At the r²SCAN level, BP (space group F-43m) doped with S to 1.3×10²¹ cm⁻³ (3.12% substitution of P) (periodically repeated neutral dopants, lattice constants fixed at the undoped r2SCAN values, no SOC) (remark: the same calculation in HSE06 missed its lab check) shows a Fermi energy measured from the top of the valence band of 1.692 eV, an electron optical mass of 0.434 m0 and a bare plasma frequency ω$_{p}$ of 2.06 eV. At the HSE06 on r2SCAN geometries level, cubic BN (F-43m) with Ge on 1.56% of the B sites (1.3×10²¹ cm⁻³) (periodic array of neutral dopants, at the undoped r2SCAN lattice, no spin-orbit coupling) (remark: this method missed its lab check) shows a Fermi energy measured from the top of the valence band of 6.136 eV, an electron optical mass of 0.405 m0 and a bare plasma frequency ω$_{p}$ of 2.13 eV. According to TASK on r2SCAN geometries, α-Ga2O3 (R-3c) with Hf on 6.25% of the Ga sites (2.6×10²¹ cm⁻³) (periodic array of neutral dopants, at the undoped r2SCAN lattice, no spin-orbit coupling) (remark: the same calculation in HSE06 missed its lab check) has a Fermi energy measured from the top of the valence band of 6.387 eV, an electron optical mass of 0.595 m0 and a bare plasma frequency ω$_{p}$ of 2.45 eV.